Calculated properties

compound; symmetry; case; theory; mh* (harmonic average over directions) [m_0]; E(ε) − E(0) [meV atom⁻¹]; direction-averaged in-plane stress σip (positive for tension) [GPa]
orthorhombic CTe2; Pbcn, orthorhombic; +2.4% biaxial strain parallel to (001), zero out-of-plane strain; r²SCAN+D3(BJ); 0.570; 1.879; 0.324